Calculated properties

| Compound | Theory | d-band center [eV] | Lowest exchange energy Eex with the second layer [eV] |
|---|---|---|---|
| −1% strained Ag3Pd/Ag(111) surface at 200 °C | RPBE | -3.77 | -0.22 |